Computed values

Calculations on KIF6 (R-3) with DFT (r2SCAN) yield an electron band mass of 2.60 m₀. With DFT (r2SCAN), we obtain for BiCa₂SbO₆ (R3) an electron band mass of 0.67 m₀. Calculations on PbSr₄O₅ (I4) with TM yield an electron band mass of 0.71 m₀. With r²SCAN+D3(BJ)-ATM, we obtain for AsSeBr (P2₁/m) (remark: doubtful) an electron band mass of 0.51 m₀. Calculations on MgLiCsS₂ (C2/m) with r²SCAN+rVV10 yield an electron band mass of 0.38 m₀. With SCAN, we obtain for Cd₂Mg₂CsAs₃ (P4mm) an electron band mass of 0.27 m₀. With DFT-PBEsol, we obtain for Ba₂O₂Te (C2/m) an electron band mass of 0.40 m₀. Calculations on InRbI₂ (C2/c) with DFT-PBEsol (remark: doubtful) yield an electron band mass of 0.48 m₀. With mBJ, we obtain for YIn₂ScN₄ (C2/m) (remark: doubtful) an electron band mass of 0.79 m₀. Calculations on KNa₂PO₄ (I4̄2m) with r²SCAN+D3(BJ)-ATM yield an electron band mass of 0.50 m₀. Calculations on Tl₃KFr₂Cl₆ (Amm2) with DFT (r2SCAN) yield an electron band mass of 0.55 m₀. With r²SCAN+D3(BJ), we obtain for AuPS₂ (Cm) (remark: doubtful) an electron band mass of 0.37 m₀. With DFT (LDA), we obtain for VSc₂PO₈ (I4̄m2) an electron band mass of 1.50 m₀. Calculations on Y₂CdO₄ (Cmcm) with DFT (r2SCAN) yield an electron band mass of 0.41 m₀. With DFT-PBEsol, we obtain for In₂MgSe₂S₂ (P1) an electron band mass of 0.18 m₀. With LDA (VWN), we obtain for AlCaGeH (P3m1) an electron band mass of 0.24 m₀.